Calculated properties

crystal; space group; system; theory; remark; result
amorphous In-Ga-Zn oxide (In:Ga:Zn = 1:3:6); -; "O atom (bonded to 1 In and 2 Zn; 3.41 Å from the defect) at interstitial H (charge -1; as a hydroxyl; nearest metals Zn at 2.6 Å, Zn at 2.6 Å, Zn at 2.6 Å, Ga at 2.7 Å and Zn at 2.7 Å)"; HSE06 on r²SCAN geometries; "such values missed their lab check; a learned potential made the glass; metals trap two of the electrons, and in HSE06 such forms are almost never as stable as charge +1; includes a lasting rearrangement of the glass"; ¹⁷O QCC (C_Q) -1.98 MHz
homogeneous gas reaction SiH(CH₃)₃ + GeH₂ → CH₃Si(CH₃)₂GeH₃ (bond insertion); -; -; PBE0-D3(BJ)//ωB97X-D3(BJ); -; reaction enthalpy ΔH_r (298 K) -189.2 kJ/mol
breakdown of RuCl₂(CO)₃* into RuCl₂(CO)₂* and CO* on an Ru(0001) surface carrying a preadsorbed Zn layer of 15.7 atoms per nm²; -; 1.02 nm² surface supercell; r²SCAN+rVV10//rev-vdW-DF2; "the same calculation in rev-vdW-DF2 missed its lab check on clean surfaces' barriers; it may split as it lands"; activation barrier relative to the adsorbed reactant 1.09 eV
capacitor at V = 0 (film: wurtzite ZnO (0001), both electrodes: TiC (111) with C termination); -; 8 cation layers thick, rock-salt TiC strained to match the film, abrupt interfaces, single domain; r²SCAN+rVV10; not checked against measurements; average out-of-plane polar cation–anion displacement in the bulk 0.63 Å
thermal ALD of TiSi on Si-terminated TiSi(210) (axes b < c < a) from TiCpCl3, then SiHCl3, then H2; -; doses: 10 Pa for 2 s then 100 Pa for 10 s then 100 Pa for 10 s, with 5 s purges; a mean-field microkinetic model on r²SCAN+rVV10//rev-vdW-DF2 (worse than guessing on published processes); "this model missed its lab check; the model has no sink for the precursor's carbon, so any that stays limits growth; some by-products' volatility is assumed; no growth of TiSi, with solid TiCl3 favoured; that may be false, as this functional puts deposition too far uphill"; "net growth per cycle (GPC) of Si at 100 °C 0.00 atoms/nm²; net growth per cycle (GPC) of Ti at 100 °C 0.00 atoms/nm²"
monoclinic HfO2; P21/c; Lu on Hf's site next to a vacancy of O, on the O site with 3 Hf neighbours at a mean 2.08 Å, net spin 0 μB at charge +1 and 1 μB at charge 0, in a metastable form at charge 0; HISS; such values missed their lab check; "vertical emission energy for radiative electron capture at charge state +1 0.58 eV; optical ionization energy (vertical) for electron detrapping from charge 0 3.38 eV"
CH₃OH* → CH₂OH* + H* on Mo(110) precovered with 1.8 CH₂CHCHCH₂/nm²; -; 1.12 nm² surface supercell; optB88-vdW//rev-vdW-DF2; "not checked against measurements; the layer has a lower arrangement that the search missed"; reaction energy E_rxn, non-interacting separate adsorbates -0.61 eV
OH-terminated α-cristobalite SiO₂(101) with 4.9 single Si-OH groups per nm²; -; band of the symmetric Hf-Cl stretch of Cl bonded to Hf (one mode per cell) at the reacting site after the step Zn-O-H* + HfCl4 → Zn-O-HfCl3* + HCl (earlier: ZnMe2 binds at O-H and loses Me as CH4, then H2O replaces the grafted group's Me with OH, releasing CH4), 1.6 nm² supercell; DFT (PBEsol); "not checked against measurements; the product may have lower forms; less sure, as it couples to atoms that were held; rough, from few k-points"; IR intensity per cell summed over both in-plane directions 26 km/mol
a-In–Ga–Zn–O with cation ratio In:Ga:Zn = 3:1:1; -; "O atom (bonded to 1 In, 1 Ga and 1 Zn; 3.70 Å from the defect) at an O vacancy with one H 2.9 Å away (charge -1; as H on metal; the missing O was bonded to 2 In, 1 Ga and 1 Zn; the metals nearest to the vacant site are Ga at 1.4 Å, In at 2.0 Å, In at 2.2 Å, Zn at 2.4 Å and Ga at 3.2 Å)"; HSE06 on r²SCAN geometries; "such values missed their lab check; a learned potential made the glass; the structure isn't a minimum in HSE06; it may ionize in a larger cell; metals trap two of the electrons, and in HSE06 such forms are almost never as stable as charge +1"; ¹⁷O QCC (C_Q) 5.59 MHz
the aqueous cleavage of the Si-O bond of Si(CH3)2-O in the ring Si(CH3)2O(SiH2O)3 (a cluster model of a low-k organosilicate) by OH⁻; -; 3 further explicit waters, etchant at 1 mol/L, associative path; B3LYP-D4/C-PCM; this method missed its lab check; free energy difference at 25 °C between the two points that fix the ωB97M-V barrier (upper minus lower) 76.6 kJ/mol
W (tungsten); Im3̄m, no. 229; vacancy-mediated Rh diffusion, on the W sublattice, in a pair with one W vacancy; optB86b-vdW on r²SCAN geometries; the same calculation in r2SCAN missed its lab check on differences between solutes; "E_a for diffusion, equilibrium c_v 4.37 eV; activation energy of diffusion at a fixed vacancy concentration 1.09 eV"
gaseous PMe3; -; name: trimethylphosphine; G0W0@ωB97X-D3(BJ)//ωB97X-D3(BJ); not checked against measurements; "binding energy of the occupied level numbered 8 from the HOMO, degenerate sets counted once 22.4 eV; binding energy of the occupied level numbered 9 from the HOMO, degenerate sets counted once 24.0 eV"
β-Ga2O3; C2/m; Li on Ga's site next to Si on Ga's site, charge 0, at a 4-fold site of Ga, C1 symmetry, local vibrational mode: the 2nd highest of 3, mainly a stretch of O-Si; DFT (r2SCAN); -; "fraction of the mode's kinetic energy on one O atom 1.66 Å from the defect Si atom 0.43; KE(defect Si)/KE(mode) 0.32; fraction of the mode's kinetic energy on one O atom 1.67 Å from the defect Si atom 0.07"
a-In–Ga–Zn–O with cation ratio In:Ga:Zn = 1:2:1; -; O atom (bonded to 2 In, 1 Ga and 1 Zn at 2.00 to 2.19 Å), melt-quench model no. 8, without defects; LAK on r²SCAN geometries; "such values missed their lab check; a learned potential made the glass"; ¹⁷O QCC (C_Q) 1.64 MHz
MgO; Fm-3m; Au on Mg's site, charge +2, spin 1/2, about D4h symmetry, nucleus: Mg with 6 O at 2.05 to 2.18 Å, 3.04 Å from the atom with the most spin, mean of 8 alike; r²SCAN on HSE06 geometries; -; "²⁵Mg NQCC 2.73 MHz; ∫(ρ↑ − ρ↓) dV over the atom's Voronoi cell -0.002 electrons"
F⁻-induced rupture of the Si–Si bond in the model silicon cluster SiF₃-SiH₃ in water with NH₄⁺ present; -; with 3 extra water molecules treated explicitly, 1 mol L⁻¹ preassembled etchant, via an associative pathway; DLPNO-CCSD(T)/CBS//B3LYP-D4 plus ωB97M-V/SMD solvation; this method missed its lab check; "Gibbs energy of activation at 25 °C taken as the largest increase from the reactants or any preceding minimum 85.4 kJ/mol; log10 k (Eyring, per bond, k in s⁻¹, 25 °C, 1 M preassociated etchant) -2.2"
bilayer of ZrSSe (S-Zr-Se from the bottom) in AbC BaC stacking; -; stacking listed bottom to top, anions in uppercase; optB86b-vdW; "not checked against measurements; sensitive to the choice of valence shells"; "E_tot − E_tot(AbC AcB stacking) -3.58 meV per unit cell; vertical separation between the closest atomic planes of neighboring layers 3.042 Å"
germanium (100) surface (2×1) whose dimers each carry one hydrogen atom and one SH group, with all the groups on the same side of the row; -; "O atom (in ClMoO2; bonded to Mo; one of 2 alike) of the adsorbed product of the step S-H* + MoO2Cl2 → S-MoO2Cl* + HCl, surface coverage 0.78 nm⁻²"; r²SCAN on r²SCAN+rVV10 geometries; the product may have lower forms; O Bader charge (ground state) -0.88 e
reaction Ti(CH3)2Cp2* → Ti(CH3)Cp2* + CH3* on Si-terminated C54-TiSi2(111) precovered with 5.5 I per nm²; -; 1.82 nm² surface supercell; harmonic transition-state theory on RPBE//rev-vdW-DF2; "the surface itself rearranges; no saddle, and the path may rise further; may be too fast, as any rise to the separated fragments isn't counted; the reactant is unbound in this method, so this means little"; "log10(k_1/s⁻¹), forward step, T = 200 °C 4.6; log10(k_1/s⁻¹), forward step, T = 300 °C 5.8; log10(k_1/s⁻¹), forward step, T = 400 °C 6.7"
GeAsSe; Pnna, no. 52; Ru at an interstitial site; r²SCAN+rVV10; "the spin is unsure; a lower state may be missing"; m_loc(Ru), q = -3, PAW-sphere projection 0.07 μB
amorphous Ga-Zn oxide (Ga:Zn = 1:5); -; "O atom (neighbours Ga at 1.84 Å (which has 4 O), Zn at 2.03 Å (4 O), Zn at 2.09 Å (4 O), Zn at 2.17 Å (3 O); 2.99 Å from the defect) at an O vacancy holding one H (charge +1; as H on metal; the missing O was bonded to 1 Ga and 2 Zn; nearest metals Zn at 1.7 Å, Zn at 1.8 Å, Ga at 2.9 Å, Zn at 3.0 Å and Zn at 3.5 Å)"; DFT (r2SCAN); "such values missed their lab check; a learned potential made the glass"; "¹⁷O QCC (C_Q) 4.28 MHz; η_Q 0.65"
non-crystalline Zr₂Al₂O₇; -; reaction Al-O + H2 → Al-H + H-O of one molecule with one Al-O bond, 1.81 Å Al–O bond, the one site taken for a low TS, attacked Al neighbours 5 O, leaving O neighbours 1 Al and 2 Zr, 101° and 125° to the bond, FS; r²SCAN+rVV10; "a learned potential made the glass; other bonds change too; the attacked bond doesn't fully break"; "atoms-in-molecules (AIM) charge on the Al undergoing attack 2.51 e; q_Bader(leaving O) -1.41 e; Bader charge on the attacking H atom of the molecule -0.75 e; Bader charge q(H) of the transferred atom 0.64 e"
α-gallium nitride; -; defect pair of Li at the Ga position and As at the N position, lowest-energy structure taken separately for each charge; DFT (r2SCAN); not checked against measurements; "relaxation volume in charge state -1 with the Fermi level at the valence band maximum 13.7 Å³; ΔV_rel (q = -1, E_F = E_C) 8.0 Å³; strain derivative of the defect formation energy, dE_f/dε, for biaxial tension in the (001) plane, q = -1, E_F at the VBM -335 meV/%; dE^f/dε under [100] uniaxial tension, charge state -1, E_F = E_V -113 meV/%"
gaseous AsH2(OiPr); -; name: isopropoxyarsine; binary-encounter-Bethe (BEB) theory on G0W0 levels//ωB97X-D3(BJ); not checked against measurements; "rate coefficient for ionization by electron impact (Maxwell–Boltzmann distribution, k_BT_e = 2 eV) 3.2e-16 m³/s; rate coefficient for ionization by electron impact (Maxwell–Boltzmann distribution, k_BT_e = 3 eV) 2.8e-15 m³/s; rate coefficient for ionization by electron impact (Maxwell–Boltzmann distribution, k_BT_e = 5 eV) 1.9e-14 m³/s; rate coefficient for ionization by electron impact (Maxwell–Boltzmann distribution, k_BT_e = 10 eV) 1e-13 m³/s"